When Ag$_{2}$HgSnSTe$_{3}$ (space group Cm, monoclinic) is calculated with HSE06, the calculated minimum direct band gap is 0.453 eV.